First-principles data

CaY3Pt2 (Pmc21) was studied in r²SCAN+rVV10, where its E_f equals -0.91 eV per atom. Within HSE06+D3, ilmenite-type LiAsO3 (R-3) is found to have an E_f of -1.71 eV per atom.